formula  symmetry  theory  static dielectric constant
LiCaMg3B3N6  R-3m  DFT-r2SCAN  39.7
InGa2Al3P6  No. 8  DFT-PBEsol  11.8
alpha-NaH2N  -  DFT-r2SCAN  5.0
BaSr2Cl6  P-6  DFT-PBEsol  11.7